Simulation summary

[r2SCAN] Zr5CaN6, slab cut parallel to the (010) plane, ~15 Å slab cut parallel to {110} of the cubic parent structure, with O occupying the outermost N sites: work function = 3.20 eV
[PBEsol] Al2Sc2Y3N7 in C2/m, O atom occupying a N lattice site (next to 3 Al and 3 Y), substitution level 1/21: lattice constant a = 5.568 Å, lattice parameter b = 3.209 Å, lattice parameter c = 18.35 Å, average of the 6 shortest interatomic distances from the doping site = 2.332 Å, relative variation of the volume per atom = -0.169 %